DD-PBE0 predicts that missing oxygen atom in the amorphous InGaZnO4 network (remark: a learned potential made the glass; not checked against measurements) has a SD over sites of the lowest one-hop vacancy diffusion barrier, charge state +2 of 0.28 eV.